Calculated properties

r2SCAN ΔSCF on r2SCAN+rVV10 geometries gives a surface O atom (bonded to Ti, and to Ti of the adsorbate; level with the adsorbate-free surface's top heavy atom; one of 2 alike) beside the adsorbed product of the step O-H* + O-TiBr3* → (O)2TiBr2* + HBr (earlier: TiBr4 binds at O-H and loses Br as HBr) on hydroxylated anatase TiO2(001) surface (4.7 terminal OH/nm²) (coverage 0.78 per nm²) (remark: its lab check passed, but had no case like this; the real surface's full reconstruction is left out; the product may have lower forms) a core-level O 1s binding energy (from the vacuum level of the adsorbate-free surface, calibrated to one measured line) of 536.02 eV, a core-level O 1s binding-energy shift (relative to the substrate's own line) of 0.37 eV, an initial-state part of the O 1s shift (relative to the substrate's own line) of 0.09 eV and a final-state (screening) part of the O 1s shift (relative to the substrate's own line) of 0.28 eV.